Computed values

The recoil ejection of Ag from the surface of bare Ag(100) (kick along the outward normal to the Ag atom, which has 8 Ag-Ag bonds to the surface and is outermost, 1.33 nm² cell at 0 K, one trajectory after a recoil of 3.781 eV) was studied in r2SCAN molecular dynamics, where its out-of-plane kinetic energy of the silver atom at 22.18 fs equals 3.44 eV, its out-of-plane kinetic energy of the silver atom at 40.82 fs equals 2.98 eV, its out-of-plane kinetic energy of the silver atom at 65.33 fs equals 2.36 eV, its out-of-plane kinetic energy of the silver atom at 93.27 fs equals 1.74 eV, its out-of-plane kinetic energy of the silver atom at 120.41 fs equals 1.27 eV and its out-of-plane kinetic energy of the silver atom at 156.38 fs equals 0.83 eV.

Within r2SCAN on r2SCAN+rVV10 geometries, the reaction As-Se + HF → As-F + H-Se of one molecule with one As-Se bond in As₂Se₃ (amorphous) (at one 2.43 Å bond picked for a low product, with the attacked As bonded to 3 Se, and the leaving Se to 2 As at an angle of 88° to the bond) (remark: barely checked against measurements; a learned potential made the glass; other bonds change too; probably about 0.2 eV too low, to judge by coupled cluster on molecules; the highest of 3 saddles) is found to have a transition-state energy relative to the gas-phase molecule and pristine glass of 1.18 eV and an activation energy relative to the molecule's lowest-energy state next to the bond of 1.48 eV.

An indium–lutetium defect pair (In_Hf–Lu_Hf) in baddeleyite-type hafnia (charge -1, spin 1/2, about C1 symmetry, nucleus: O with 2 Hf at 2.01 to 2.13 Å and 1 In at 2.11 Å, 2.85 Å from the atom with the most spin) was studied in DD-PBE0 on HSE06 geometries (remark: this charge is never the stable one), where its ¹⁷O hyperfine coupling (Axx + Ayy + Azz)/3 equals -6.11 MHz, its ¹⁷O anisotropic HFCC A_aniso (A∥ = A_iso + 2A_aniso) equals -5.87 MHz, its quadrupolar coupling constant χ of oxygen-17 equals -2.34 MHz and its integrated spin magnetization in the atom's Voronoi volume equals 0.032 electrons.

Within LAK on r2SCAN geometries, an In atom (bonded to 5 O; 3.93 Å from the defect) at an O vacancy (charge +2; the missing O was bonded to 2 In and 2 Zn; nearest metals Zn at 1.8 Å, Zn at 2.0 Å, In at 2.4 Å, In at 2.4 Å and Ga at 3.1 Å) in a-InGaZnO (In:Ga:Zn = 5:1:3) (remark: such values missed their lab check, which had only other elements; a learned potential made the glass; includes a lasting rearrangement of the glass) is found to have a ¹¹⁵In quadrupolar coupling constant C_Q of 184 MHz.

Within HSE, an oxygen–yttrium defect pair (O_F–Y_Ca) in cubic CaF₂ (calcium fluoride) (space group No. 225) (in its lowest form at each charge) (remark: the supercell may bias an open shell's anisotropy; not checked against measurements) is found to have a Fermi level above EV at which the stable charge state changes between +1 and 0, for a hydrostatic volume change of -1.5% of 3.155 eV, a Fermi level above EV at which the stable charge state changes between +1 and 0, for a hydrostatic volume change of +1.5% of 3.186 eV, an ε(+1/0) − E_VBM at -2% (001) biaxial strain, lowest-energy orientation of 3.120 eV, an ε(+1/0) − E_VBM at +2% (001) biaxial strain, lowest-energy orientation of 3.161 eV, a (+1/0) charge transition level above the VBM at -1% strain under uniaxial stress along [110], most favorable defect orientation of 3.164 eV and a (+1/0) charge transition level above the VBM at +1% strain under uniaxial stress along [110], most favorable defect orientation of 3.173 eV.

Ga on Al's site next to La on Al's site in α-Al2O3 (space group R-3c) (charge +2, spin 1, about C1 symmetry, nucleus: O with 4 Al at 1.87 to 2.24 Å and 1 O at 2.11 Å, 7.3 Å from the atom with the most spin) was studied in HSE, where its ¹⁷O principal hyperfine coupling constant (smallest in magnitude) equals 17.7 MHz, its intermediate-magnitude principal value of the ¹⁷O hyperfine tensor equals 17.7 MHz, its oxygen-17 hyperfine interaction tensor eigenvalue farthest from zero equals -120 MHz and its core-polarization contribution to the ¹⁷O isotropic hyperfine coupling constant equals 38.8 MHz.

Within PBEsol on HSE06 geometries, a lanthanum–tantalum defect pair (La_Hf–Ta_Hf) in HfZrO₄ (HZO) (space group No. 7) (polar orthorhombic phase, Hf and Zr in alternate (001) planes, charge -1, spin 1/2, about C1 symmetry, nucleus: La with 8 O at 2.22 to 2.96 Å, part of the defect, 3.79 Å from the atom with the most spin) (remark: hardly checked against measurements for such a metal; the isotropic part lacks core polarization) is found to have an isotropic HFCC for lanthanum-139 of -1.18 MHz and an anisotropic HF constant b of ¹³⁹La (defined by A∥ = a + 2b) of 1.05 MHz.

An ordered monolayer of the phosphonic acid C8H19O3P (R-PO(OH)2 → RPO3H* + ½ H2, R = octyl) on uncoated W₂N(001) in the tetragonal β-Mo₂N structure type (3.64 molecules per nm², 2 per cell) was studied in BEEF-vdW on rev-vdW-DF2 geometries (remark: not checked against measurements; the uncoated surface has a lower, rebuilt form), where its reaction energy per molecule relative to the uncoated surface and gas-phase molecules (negative = favorable) equals -3.52 eV.

Within r2SCAN-D4//ωB97X-D3(BJ), the gas-phase protolysis Ti(NH2)CpCl2 + NH3 → Ti(NH2)2CpCl + HCl (remark: the same calculation in ωB97M-V missed its lab check on activation energies) is found to have a ΔHTS (298 K, singlet, step 1 of 2, vs. separated reactants) of 50.4 kJ mol⁻¹.

Within HSE, Ti on Y's site in cubic Y2O3 (space group Ia-3) (charge +2, spin 1/2, on the Y site with 6 O at a mean 2.28 Å, about C1 symmetry, nucleus: Ti with 5 O at 1.85 to 2.13 Å, part of the defect, 2.93 Å from the atom with the most spin) (remark: transition-metal guests' couplings missed their lab check) is found to have an isotropic HFCC of titanium-47 of 1.50 MHz and an A_dip(⁴⁷Ti) (A∥ = A_iso + 2A_dip) of 0.19 MHz.

Within rev-vdW-DF2, an adatom of boron on the ZrSi₂(021) surface terminated by silicon atoms (axes c < a < b, 1.6 B atoms/nm², most stable site) is found to have a z(B) − z(top atoms of clean surface) of 0.22 Å, a d_min(B–Si) of 1.90 Å, a d_min(B–Zr) of 2.43 Å and a Bader charge on B of -1.65 e.

the reaction Ti(CH3)Cl3* + H* → Ti(CH3)Cl2* + HCl* on Al-terminated Al3Ti(110) was studied in harmonic transition-state theory on rev-vdW-DF2 (remark: this method missed its lab check on barriers; DFT didn't follow the whole path), where its log10 of the forward rate coefficient in s⁻¹ per surface site at 200 °C, for unit coverages of the reactants equals -6.1, its log10 of the forward rate coefficient in s⁻¹ per surface site at 300 °C, for unit coverages of the reactants equals -2.5, its log10 of the forward rate coefficient in s⁻¹ per surface site at 400 °C, for unit coverages of the reactants equals 0.0 and its log10 of the reverse reaction rate per site in s⁻¹ at unit coverages and 300 °C equals 10.1.

HfCp(NMe2)3 on the bare (111) face of Pd (coverage 0.95 per nm², intact) was studied in r2SCAN+rVV10, where its shortest bond length between an N atom of the adsorbate and an Pd atom of the surface equals 2.17 Å, its largest change in hafnium-nitrogen bond length on adsorption equals 0.129 Å, its largest change in hafnium-carbon bond length on adsorption equals 0.093 Å and its largest change in carbon-nitrogen bond length on adsorption equals 0.021 Å.

Within RPBE//rev-vdW-DF2, the reaction vtms* → Si(CH3)2(CHCH2)* + CH3* on Al/Cu-terminated θ-CuAl2(101) (vtms: vinyltrimethylsilane, SiC5H12) is found to have an Ea,app (from the gas-phase reactant) of 1.82 eV.

Within r²SCAN, a Zn atom (bonded to 4 O; 3.22 Å from the defect) at interstitial H (charge -1; as a hydroxyl; nearest metals Zn at 2.7 Å, In at 2.7 Å, In at 3.1 Å, Zn at 3.2 Å and Ga at 3.3 Å) in a-InGaZnO (In:Ga:Zn = 1:4:1) (remark: such values missed their lab check; a learned potential made the glass; metals trap two of the electrons, and in HSE06 such forms are almost never as stable as charge +1) is found to have a C_Q(⁶⁷Zn) of 17.3 MHz and an EFG asymmetry parameter η of 0.73.

Within GGA-PBEsol, gadolinium-doped ZrO₂ in the polar Pca2_1 phase, Gd on 12.5% of cation sites with compensating V_O on 3.12% of O sites (clamped to the polar phase's (001) plane at -2% biaxial strain, in its own lowest orientation, one quasi-random Zr28Gd4O62 cell) (remark: not checked against measurements) is found to have an E − E(monoclinic film) of 2.9 meV per formula unit.

The band of the skeletal bend at C bonded to three C, Pt and Ru (mixed with the rock of CH2 bonded to C and Ru; skeletal bend at CH bonded to two C and Pt; the 4th highest in wavenumber of 4 such; one mode per cell) at the reacting site after the step Pt(MeCp)Me3 → C9H15Pt* + H* (Pt(MeCp)Me3 dissociates at a C-H bond of the ring's methyl) on Ru(0001), with a quarter layer of O in hcp hollows (2×2) (1.0 nm² cell) was studied in r2SCAN+rVV10 (remark: the product may have lower forms), where its relative contribution of the named vibration to the band equals 28 %.

Mg on Ga's site next to interstitial F in wurtzite GaN (space group P63mc) (charge -1, spin 1/2, about Cs symmetry, nucleus: Ga with 4 N at 1.94 to 1.95 Å, 4.15 Å from the atom with the most spin, mean of 2 alike) was studied in r2SCAN on HSE06 geometries, where its ⁶⁹Ga quadrupole coupling constant equals -1.36 MHz and its integrated spin magnetization in the atom's Voronoi volume equals 0.003 electrons.

Co on Mg's site in Mg3CdTe4 (space group P-43m) (an ordered alloy) was studied in r2SCAN+rVV10 with HSE06 band edges (remark: a further charge may be stable; this method missed its lab check), where its minimum stable charge state equals -1 e.

Within DD-PBE0, the O-site Cl dopant in amorphous InGaZnO (In/Ga/Zn = 1/3/2) (at an O site originally bonded to Ga at 1.82 Å, Zn at 1.99 Å, Zn at 2.00 Å, Zn at 2.02 Å) (remark: a learned potential made the glass; not checked against measurements; one site in one model) is found to have a reaction energy ΔE for V_O (charge 0) + ½Cl₂ → filled site (charge +1) with EF at the conduction band minimum (negative if favourable) of -0.84 eV.

The etch step (*O)2Si(OH)2 + H2O(g) → (*O)Si(OH)3 + *OH (H2O breaking the Si-O back bond, with a neighbouring group of the surface as the proton's relay; once the site has reacted with 1 H2O) on amorphous SiO₂ surface with 1.4 free OH/nm² (at the Si that starts bonded to O at 1.61, O at 1.62, O at 1.63 and O at 1.63 Å, whose 1.63 Å bond breaks, 1.45 nm² cell) was studied in HSE06-D3(BJ)//r2SCAN+rVV10 (remark: r2SCAN+rVV10 missed its lab check on barriers; one patch of a glass that a learned potential made; one site of one small amorphous model; the surface is metastable, as it has a lower form), where its activation barrier relative to the adsorbed reactants equals 2.61 eV, its barrier height relative to the separated reactants equals 2.03 eV and its backward barrier equals 2.22 eV.

Within HSE06 on r2SCAN geometries, Tl-doped Si₃Ge (P-4m2, 2.08% of Si sites substituted, 7.5×10²⁰ cm⁻³) (ordered alloy, periodic array of neutral dopants, site beside 2 Si and 2 Ge, at the undoped r2SCAN lattice, site symmetry mm2, no spin-orbit coupling) (remark: not checked against measurements; another form is close in energy, and other methods may prefer it) is found to have an EF depth below EV (undoped host in the RBA, same hole density p) of 0.277 eV and a Fermi-level DOS of the undoped crystal in the rigid-band approximation (RBA) at the same hole density p of 4.4e+21 per eV per cm³.

The band of the Ru-C stretch of CH bonded to two C and Ru (mixed with the Ru-C stretch of C bonded to three C and Ru; one mode per cell) at the reacting site after the step N-H* + Ru(EtCp)(dmpd) → N-Ru(EtCp)* + Hdmpd (dmpd = 2,4-dimethylpentadienyl) on β-Si₃N₄(0001) with surface densities of 6.0 nm⁻² for NH₂ and 6.0 nm⁻² for NH (1.5 nm² cell) was studied in GGA-PBEsol (remark: not checked against measurements; the product may have lower forms; less sure, as it couples to atoms that were held), where its surface-normal component of the infrared intensity per cell equals 4.4 km/mol.

Within GGA-PBEsol, randomly distributed Hf_Al substitutional defects in cubic RuAl (ruthenium aluminide) (space group No. 221) (11.8 per 100 lattice sites, or 24% of the Al sites) is found to have an rms displacement u_rms of atoms from their lattice sites of 0.07 Å and a maximum principal strain of any cell against the equal-volume ideal crystal, uncertainty up to 2 percentage points of 0.1 %.

An O atom (bonded to 3 In and 1 Ga; 3.55 Å from the defect) at interstitial H (charge +1; as a hydroxyl; nearest metals Ga at 2.3 Å, In at 2.6 Å, In at 2.8 Å, Ga at 3.1 Å and In at 3.2 Å) in amorphous In-Ga-Zn oxide (In:Ga:Zn = 2:1:1) was studied in r²SCAN (remark: not checked against measurements; a learned potential made the glass; includes a lasting rearrangement of the glass; without the cell's charged background, about 0.2 eV higher per unit of positive charge; with the core hole its sign may differ), where its initial-state contribution to the O 1s binding energy shift from the average over O atoms in the defect-free film equals 0.18 eV and its O 1s binding energy shift in the initial-state approximation, relative to the same atom without the defect equals 0.06 eV.

Within RPBE-D3//r2SCAN+rVV10, HBr on H-terminated 4H-SiC(0001̄), all top-layer C dangling bonds capped by H (coverage 1.02 per nm², intact) (remark: not checked against measurements) is found to have an adsorption energy (negative if bound) of -0.23 eV.

Within r2SCAN on r2SCAN+rVV10 geometries, a surface O atom (bonded to 2 La, and to Ta of the adsorbate; 0.1 Å above the adsorbate-free surface's top heavy atom) beside the adsorbed product of the step O-H* + Ta(NMe2)5 → O-Ta(NMe2)4* + HNMe2 on hydroxylated (0001) surface of hexagonal La₂O₃ with 10.0 OH groups per nm² (coverage 0.83 per nm²) (remark: one of several forms of this termination; the surface is metastable, as it has a lower form; the product may have lower forms; a little less sure, as it converged slowly) is found to have a Bader atomic charge q(O) in the core-hole final state, hole charge counted of -0.77 e.

Within GGA-PBEsol, antipolar orthorhombic (Pbca) HfO2 with Sr on 6.25% of the cation sites and Mo on 6.25% of the cation sites (stress-free, one quasi-random Hf28Sr2Mo2O64 cell) (remark: not checked against measurements) is found to have a shortest lattice parameter of the pseudocubic cell of 5.022 Å, an intermediate pseudocubic lattice parameter of 5.077 Å and a longest pseudocubic lattice constant of 5.227 Å.

A nickel interstitial defect in quartz-type germania was studied in DD-RSH-CAM (remark: a lower state may be missing; less sure for a partly filled d or f shell; the carriers may be the host's own; a charge may not be stable; the host's gap may be too wide; this method missed its lab check), where its ε(+3/+2) − Ev equals 1.28 eV and its Ec − ε(+3/+2) equals 7.09 eV.

Within optB88-vdW on rev-vdW-DF2 geometries, an ordered monolayer of the alcohol C4H10O (R-OH → RO* + H*, R = butyl, H* on a surface anion) on bare rutile TiO2(110) (5.23 molecules per nm², 2 per cell) (remark: this kind of calculation missed its lab check; sensitive to the slab's thickness; such changes were mostly too negative; not every molecule is bonded to the surface; protons moved, so the layer isn't quite the equation's product) is found to have a change in work function after coating, taken as the vacuum-level step with band bending neglected of -1.81 eV.

Within binary-encounter-Bethe (BEB) theory on G0W0 levels//ωB97X-D3(BJ), gaseous Ta(O)Me3 (name: trimethyloxotantalum) (remark: not checked against measurements) is found to have a total electron ionization cross section at 12 eV of 0.457 Å², a total electron ionization cross section at 15 eV of 2.29 Å², a total electron ionization cross section at 20 eV of 6.22 Å², a total electron ionization cross section at 30 eV of 11.5 Å², a total electron ionization cross section at 50 eV of 15.5 Å² and a total electron ionization cross section at 70 eV of 16.4 Å².

An O atom (bonded to 2 In and 1 Ga; 3.24 Å from the defect) at an O vacancy (charge +2; the missing O was bonded to 2 In and 1 Ga; nearest metals In at 2.0 Å, In at 2.1 Å, Ga at 2.4 Å, In at 2.9 Å and Ga at 3.4 Å) in amorphous In-Ga oxide (In:Ga = 2:1) was studied in HSE06 on r2SCAN geometries (remark: such values missed their lab check; a learned potential made the glass; includes a lasting rearrangement of the glass), where its oxygen-17 quadrupolar coupling C_Q equals 5.43 MHz.